DFT results

According to revTPSS, B2 YIr [Pm-3m] has an Ir spin moment of 0.00 μ_B.